Computed values

Compound  Symmetry  Method  Average spin moment per Pt atom including induced moments [Bohr magnetons]  Average spin moment per Zr atom including induced moments [Bohr magnetons]
PtZr6Cl15  Im-3m  r2SCAN  0.05  0.12